First-principles data

[DFT (r2SCAN)] ordered Hg0.25Mg0.75S0.5Te0.5 [P3m1, #156]: hole mass (harmonic mean over directions) = 0.298 m_e
[DFT (r2SCAN)] Mg2Au4SeS7 [P1] (remark: doubtful): hole mass (harmonic mean over directions) = 1.059 m_e
[DFT (LDA)] SnHf2SSe5 [P3m1, #156] (remark: doubtful: the gap is so narrow that the bands may be inverted): hole mass (harmonic mean over directions) = 0.257 m_e
[hybrid DFT (HSE06)] CdPbCaO2ICl [Cm, #8]: hole mass (harmonic mean over directions) = 1.058 m_e
[DFT (PBEsol)] CaSiPAs [I212121]: hole mass (harmonic mean over directions) = 0.314 m_e
[DFT (LDA)] PbMg3Se4 [I-42m, #121]: hole mass (harmonic mean over directions) = 0.936 m_e
[mBJ] Tl3SO4F [P-43m, #215]: hole mass (harmonic mean over directions) = 1.237 m_e
[HLE17] MgGeN2 [I-42d]: hole mass (harmonic mean over directions) = 0.648 m_e
[DFT (PBEsol)] ZrSrP2O8 [P-3, #147]: hole mass (harmonic mean over directions) = 2.206 m_e, shear modulus (Hill average) = 40.95 GPa, Young's modulus (Hill average) = 102.8 GPa, elastic constant C11 = 152.5 GPa, elastic constant C12 = 65.55 GPa
[r²SCAN+D3(BJ)-ATM] Ta2Mg4O9 [P63/m, #176] (remark: doubtful): hole mass (harmonic mean over directions) = 2.333 m_e
[N12] Sc2SbAsSe6 [Pm, #6]: hole mass (harmonic mean over directions) = 0.453 m_e
[optB86b-vdW] PtRb2O2 [Immm, #71]: hole mass (harmonic mean over directions) = 1.515 m_e
[v2-sregTM] BiLuRa2O6 [Fm-3m, #225] (remark: doubtful): hole mass (harmonic mean over directions) = 1.108 m_e
[DFT (LDA)] RbNa2P [Fm-3m]: hole mass (harmonic mean over directions) = 0.229 m_e
[SG4] AlSnCsF6 [P1, #1] (remark: doubtful): hole mass (harmonic mean over directions) = 2.143 m_e
[BEEF-vdW] CaS3 [Aea2]: hole mass (harmonic mean over directions) = 0.815 m_e, highest zone-centre vibration of the computed cell = 468.9 cm⁻¹
[DFT (PBEsol)] CuSrBaLiO4 [Pmmm, #47]: hole mass (harmonic mean over directions) = 1.035 m_e, shear modulus (Hill average) = 45.07 GPa, Young's modulus (Hill average) = 116.8 GPa, highest zone-centre vibration of the computed cell = 558.9 cm⁻¹, energy of mixing from LiSr2CuO4 and LiBa2CuO4 in the P4/mmm structure = 11.57 meV/atom, Poisson's ratio (Hill average) = 0.296
[r²SCAN+D3(BJ)-ATM] NbTaBa3O8 [R3m, #160] (remark: doubtful): hole mass (harmonic mean over directions) = 2.274 m_e
[DFT (LDA)] Al2MgSe3S [Cm, #8] (remark: doubtful): hole mass (harmonic mean over directions) = 0.787 m_e
[DFT (r2SCAN)] Ba3P2S8 (barium orthothiophosphate) [R-3m, #166]: hole mass (harmonic mean over directions) = 1.088 m_e
[WC] ordered Sn0.5Ge0.25Si0.25O2 [Cmmm, #65]: hole mass (harmonic mean over directions) = 1.378 m_e
[DFT (LDA)] RbCl2F [P4/mmm, #123] (remark: doubtful): hole mass (harmonic mean over directions) = 1.965 m_e
[rSCAN] Cd2CaC3N6 [C2/m, #12]: hole mass (harmonic mean over directions) = 1.374 m_e
[mBEEF] NaTaF6 (sodium hexafluorotantalate) [P42/mcm, #132]: hole mass (harmonic mean over directions) = 4.736 m_e